First-principles data

formula  symmetry  theory  volume [Å³ per atom]
cubic ScZrRh2  Fm-3m, cubic  mBEEF  17.1